reaction Ta((CH3)3CN)(CH3NCH2)(N(CH3)2)2* → Ta((CH3)3CN)(N(CH3)2)2* + CH3NCH2* on Al-terminated Al3Ta(110) by rev-vdW-DF2 (remark: this method missed its lab check; the saddle has no imaginary mode on a rigid slab) => activation barrier from the adsorbed reactant 1.16 eV
I-covered Al(111) at a coverage of 1.2 I atoms/nm², starting from the clean surface, 0.83 nm² slab cell by r²SCAN+rVV10 (remark: this method missed its lab check on level shifts) => work function 4.42 eV, change in work function from the unmodified surface 0.23 eV
heavily In-doped 4H-SiC (P6_3mc) with 6.25% substitution on the C sublattice (3.0×10²¹ cm⁻³), uncharged dopants in a regular array, each on a hexagonal site next to 4 silicon atoms, r2SCAN lattice as before doping, 3m symmetry at the dopant, SOC ignored by LAK on r²SCAN geometries (remark: not checked against measurements; another form is close in energy, and other methods may prefer it; the conduction band edge is ill-defined) => shift on doping of the lowest level into which the conduction band edge splits (majority spin) -2.978 eV, spectral weight of the lowest level into which the conduction band edge splits (majority spin) 11 %, shift on doping of the second-lowest level into which the conduction band edge splits (majority spin) -0.123 eV, spectral weight of the second-lowest level into which the conduction band edge splits (majority spin) 14 %, shift on doping of the third-lowest level into which the conduction band edge splits (majority spin) 0.105 eV, spectral weight of the third-lowest level into which the conduction band edge splits (majority spin) 38 %
removal of one bromine atom from an isolated SbF2Br molecule to leave SbF2 by CCSD(T)//ωB97X-D3(BJ) (remark: not checked against measurements) => bond dissociation energy at 0 K 3.01 eV
unsupported 12-cation-layer ZrO2 (110) slab cleaved from the monoclinic P21/c phase, zero adsorbate coverage by r²SCAN+rVV10 (remark: not checked against measurements) => mean bond length of O bound to 2 cations (at the surface) 1.99 Å, mean Bader charge of O bound to 2 cations (at the surface) -1.25 e, mean bond length of O bound to 3 cations (at the surface) 2.12 Å, mean Bader charge of O bound to 3 cations (at the surface) -1.32 e
reaction Pt(MeCp)(CH3)3(g) + SiH3N(CH3)2(g) → PtSi(s) + cyclo[C(CH2)CHCHCHCH](g) + CH3NCH2(g) + 3/2 C2H4(g) + 4 H2(g) by rev-vdW-DF2 (remark: this method missed its lab check, putting depositions too far uphill) => electronic reaction energy 1.57 eV, reaction free energy with each gas at 1 bar (200 °C) -2.44 eV, reaction free energy with each gas at 1 bar (300 °C) -3.12 eV, reaction free energy with each gas at 1 bar (400 °C) -3.81 eV
monoclinic HfO2(-111) hydroxylated to 2.3 bridged and 2.3 terminal OH groups/nm², C atom (bonded to 3 H and N; one of 6 alike) of intact adsorbed SiH(NMe2)3, coverage = 0.76/nm2 by r²SCAN on r²SCAN+rVV10 geometries => Bader charge of C (ground state) 0.27 e, Bader charge of C (with the core hole, counting its charge) -0.82 e, adsorbate's gain of Bader electrons with the core hole (which overstates the charge transfer) 0.12, range of the initial-state C 1s shifts over the like atoms (highest less lowest) 0.34 eV
gas-phase ion-pair formation e⁻ + TeEtCl → TeCl⁻ + C2H5⁺ + e⁻ by PBE0-D3(BJ)//ωB97X-D3(BJ) (remark: not checked against measurements) => thermochemical threshold energy at 0 K 8.05 eV
Ge–Ge bond-breaking reaction of NH4⁺/HF2⁻ with Ge(GeH3)(OH)2-GeH3, a cluster model for germanium, in water, reactants plus 3 explicit H2O, preformed etchant complex conc. 1 M, direct non-adduct route by r²SCAN-D4/SMD//B3LYP-D4 (remark: this method missed its lab check) => Gibbs energy of the reactant complex relative to the separated reactants (25 °C) 9.3 kJ/mol, Gibbs energy of the first transition state relative to the separated reactants (Ge-F forms and Ge-Ge breaks, 25 °C) 115.5 kJ/mol, Gibbs energy of the intermediate relative to the separated reactants (with the bond broken and a new group on the center, 25 °C) 105.0 kJ/mol, Gibbs energy of the second transition state relative to the separated reactants (H transfer, 25 °C) 101.3 kJ/mol, Gibbs energy of the product complex relative to the separated reactants (25 °C) 11.1 kJ/mol
parallel bilayer of MoSe2 with its upper layer shifted 1/6 of the cell's long diagonal from AbA AbA stacking, under a vertical pressure of 2 GPa, sites lettered from the bottom, anions in capitals, AbA BcB is at 1/3 by r²SCAN+rVV10 (remark: not checked against measurements) => energy (enthalpy) relative to AbA BcB stacking 85.01 meV per unit cell, interlayer spacing between the facing atomic planes 3.363 Å, electrostatic potential step (vacuum above minus below) -14.1 mV
a-InGaZnO4 cooled at a rate of 3 × 10¹² K/s, O atom (bonded to 2 In, 1 Ga and 1 Zn; 3.67 Å from the defect) at an O vacancy holding one H (charge -1; as H on metal; the missing O was bonded to 2 In and 1 Zn; nearest metals In at 1.8 Å, In at 1.8 Å, Zn at 2.0 Å, Ga at 3.0 Å and Ga at 3.4 Å) by r²SCAN (remark: not checked against measurements; a learned potential made the glass; metals trap two of the electrons, and in HSE06 such forms are almost never as stable as charge +1; without the cell's charged background, about 0.2 eV higher per unit of positive charge; with the core hole its sign may differ) => initial-state O 1s binding-energy shift (relative to its element's mean in the defect-free film) 0.19 eV, initial-state O 1s binding-energy shift (relative to the same atom without the defect) 0.19 eV
a 5-layer stack of WS2 in AbA CaC BcB CbC BcB stacking, sites lettered from the bottom, anions in capitals by LDA (remark: not checked against measurements) => spacing between the facing atomic planes of layers 1 and 2 (from the bottom) 2.936 Å, spacing between the facing atomic planes of layers 2 and 3 (from the bottom) 2.941 Å, spacing between the facing atomic planes of layers 3 and 4 (from the bottom) 2.953 Å, spacing between the facing atomic planes of layers 4 and 5 (from the bottom) 2.949 Å
V_O in a-In-Ga-Zn-O (In:Ga:Zn = 1:2:1), model 5 (171 atoms/cell) by HSE06 (remark: a learned potential made the glass; not checked against measurements; corrected for the glass's own relaxation) => long-range migration barrier from the deepest site (charge +2) 1.61 eV
c-Si, C_Si-Zn_Si associate, charge -2, atom: Zn with 1 C at 2.17 Å and 3 Si at 2.41 to 2.42 Å, part of the defect by PBEsol ΔSCF on r²SCAN geometries (remark: such values missed their lab check, which had only other elements; one k-point can split like atoms by about 0.3 eV) => core-level Zn 2p binding-energy shift (relative to Zn on Si's site at charge -2) 0.11 eV
short-circuited Mo(110)/Hf0.5Zr0.5O2(001)/Mo(110) capacitor with a polar Pca2_1 film, 8 cation planes thick, ordered alloy, bcc Mo strained to fit the film, abrupt single-domain model, polarization counted from cubic fluorite, with 1/6 O removed for each outermost cation at its top interface, at the bottom electrode by TASK on r²SCAN+rVV10 geometries (remark: the same calculation in r2SCAN+rVV10 missed its lab check; includes any change in the interface's bonding) => change in the electron barrier on polarization switching (pointing away from the electrode minus toward it) 0.23 eV
bct In by PBEsol + Boltzmann transport => phonon-limited resistivity at 673 K (along a) 16.5 μΩ cm, phonon-limited resistivity at 673 K (along c) 16.6 μΩ cm, phonon-limited resistivity at 673 K (averaged over directions) 16.6 μΩ cm
a-InGaZnO (In:Ga:Zn = 1:3:6), O atom (of a hydroxyl; neighbours Zn at 2.02 Å (which has 5 O), Zn at 2.08 Å (4 O), In at 2.41 Å (3 O); H at 0.976 Å; 0.98 Å from the defect) at interstitial H (charge -1; as a hydroxyl; nearest metals Zn at 2.4 Å, Zn at 2.4 Å, In at 2.6 Å, Zn at 2.7 Å and Zn at 2.7 Å) by HSE06 ΔSCF on r²SCAN geometries (remark: a learned potential made the glass; metals trap two of the electrons, and in HSE06 such forms are almost never as stable as charge +1; without the cell's charged background, about 0.2 eV higher per unit of positive charge) => core-level O 1s binding-energy shift (relative to its element's mean in the defect-free film) 1.21 eV
YRu2Si2 [I4/mmm] by RPBE (remark: not checked against measurements) => electron-phonon coupling constant λ 0.283, transport electron-phonon coupling constant λ_tr (along a) 0.295, transport electron-phonon coupling constant λ_tr (along c) 0.298, logarithmic average phonon energy ω_log 20.1 meV
OH-terminated amorphous Al2O3 (7.2 OH nm⁻²), trimethylgallium adsorbed on a full inhibitor layer of aniline (bound by aniline + OH* → C6H6N* + H2O; 4.5 per nm²), less one molecule per cell,, 1.11 nm² supercell, gas pressure 10 Pa by transition-state theory on ωB97M-V//r²SCAN+rVV10 (remark: not checked against measurements; one patch of a glass that a learned potential made; the slab has a lower form; with estimated vibrations) => log10 of the equilibrium fractional coverage by the intact molecule, ignoring reactions (250 °C) -3.0
loss of one O atom from adsorbed MoO2Cl2 to the surface, forming MoOCl2* and O*, on Si-terminated MoSi2(112) in the tetragonal phase by harmonic transition-state theory on optB88-vdW//rev-vdW-DF2 (remark: the same calculation in rev-vdW-DF2 missed its lab check on barriers) => log10 of the forward rate constant in s⁻¹ (200 °C) 8.1, log10 of the forward rate constant in s⁻¹ (300 °C) 8.9, log10 of the forward rate constant in s⁻¹ (400 °C) 9.5, log10 of the backward rate constant in s⁻¹ (300 °C, per site at unit coverages) 5.7, log10 of the reaction probability per collision from the gas (300 °C) 0.0
Cu [Fm-3m], free-standing 0.62 nm thick (111) film, 3 atomic layers, with 9 H atoms/nm² adsorbed in an ordered layer on the top face, 300 K, current along [1-21] by r²SCAN (remark: not checked against measurements) => ballistic conductance per width 5.99 G₀/nm, ballistic conductance per cross-sectional area 0.749 ×10¹⁵ S/m², ratio to the bulk's ballistic conductance per area 0.664, ratio to the bulk's conductivity (at the same constant relaxation time) 0.482, ratio to the clean film's ballistic conductance (along the same crystal direction) 0.629
α-quartz SiO2 [P3221], Al_Si-N_O associate, charge +1, spin 1/2, about C1 symmetry, nucleus: Al with 3 O at 1.66 to 1.95 Å and 1 N at 1.92 Å, part of the defect, 1.92 Å from the atom with the most spin by HSE06 (remark: the isotropic part lacks core polarization) => isotropic ²⁷Al hyperfine coupling a -26.6 MHz, axial ²⁷Al hyperfine coupling b (A∥ = a + 2b) 1.35 MHz
Al(CH3CH(CH2)CH3)3I* → Al(CH3CH(CH2)CH3)3* + I* on the Al-terminated γ-TiAl(110) surface by rev-vdW-DF2 (remark: this method missed its lab check) => activation barrier from the adsorbed reactant 0.25 eV
Mo at the coincidence interface between Ru(0001) and β-Si3N4(0001), 1 solute per 1.58 nm², 25:3 surface unit cell match, twist angle 30°, Si3N4 strain 2.6% and 2.6% by r²SCAN (remark: not checked against measurements; an idealized interface, with no sites tried inside the Si3N4; may not be fully relaxed) => free-surface segregation energy from a substitutional site in bulk Ru (negative if bound) (solute on the Ru fracture surface) -0.44 eV